When TaNi₄B₂ (Cmmm) is calculated with DFT (r2SCAN), the electrons per atom (filled shells, Ta 5d) is 3.9, the band centre from the Fermi level (filled shells, Ta 5d) is -3.73 eV, the electrons per atom (filled shells, Ni 3d) is 8.8, the band centre from the Fermi level (filled shells, Ni 3d) is -2.42 eV, the electrons per atom (filled shells, B 2p) is 2.8 and the band centre from the Fermi level (filled shells, B 2p) is -4.82 eV.